DFT results

compound  symmetry  system  functional  remark  result
B2 Gd1 Ru3  P6/mmm, hexagonal  neutral Gd vacancy (V_Gd), supercell size: 36 atoms  r2SCAN+SOC  -  density of states within about 0.4 eV of the Fermi energy 0.670 states/eV per atom; net magnetic moment of the simulation cell (spin only) 28.66 Bohr magnetons; max. atomic spin moment ms 6.848 Bohr magnetons; maximum magnitude of the site-projected orbital moment 0.033 Bohr magnetons
HfFe2Al  P4/mmm  -  DFT (LDA)  -  density of states within about 0.4 eV of the Fermi energy 1.156 states/eV per atom; spin polarisation near the Fermi level -24.03 %; max. atomic spin moment ms 0.282 Bohr magnetons
In3 Ti5  Cmmm, orthorhombic  neutral interstitial In (In_i), supercell size: 32 atoms  HSE12s  -  density of states within about 0.4 eV of the Fermi energy 0.752 states/eV per atom
Sb1 Y1 Zr1  I4/mmm, tetragonal  -  DFT (r2SCAN)  -  density of states within about 0.4 eV of the Fermi energy 0.909 states/eV per atom
Ga1 In2 Se1 Te2  I4mm, tetragonal  -  MS1  -  density of states within about 0.4 eV of the Fermi energy 0.418 states/eV per atom
Mg6LaIn2  P4/mmm  Ga substituting for In, 1 in 8  DFT (PBEsol)  -  density of states within about 0.4 eV of the Fermi energy 0.430 states/eV per atom
Al9 Co1 Mo2  P1, triclinic  neutral Al vacancy (V_Al) (site 2 of 5), supercell size: 36 atoms  DFT (r2SCAN)  -  density of states within about 0.4 eV of the Fermi energy 0.482 states/eV per atom
L12 TiPt3  Pm-3m  -  DFT (LDA)  -  density of states within about 0.4 eV of the Fermi energy 0.832 states/eV per atom
Al4 Co2 Ta1 Ti1  P4mm, tetragonal  Zn replacing Al (Zn_Al) (next to 4 Co and 4 Ti), 25% Zn substitution  SCAN+rVV10  -  density of states within about 0.4 eV of the Fermi energy 0.659 states/eV per atom
B2 Ni1 O6 V1  R-3, rhombohedral  -  DFT (PBEsol)  not the ground state  density of states within about 0.4 eV of the Fermi energy 0.397 states/eV per atom; spin polarisation near the Fermi level 66.95 %; max. atomic spin moment ms 1.490 Bohr magnetons
ordered Ba0.5Sr0.25Ca0.25  P4mm, tetragonal  Cs replacing Ba (Cs_Ba) (next to 8 Ba, 4 Ca and 2 Sr), site fraction 1/16  DFT (r2SCAN)  -  density of states within about 0.4 eV of the Fermi energy 1.337 states/eV per atom
Ba4 O1 Rh1  P2/m, monoclinic  -  HSE03  -  density of states within about 0.4 eV of the Fermi energy 0.554 states/eV per atom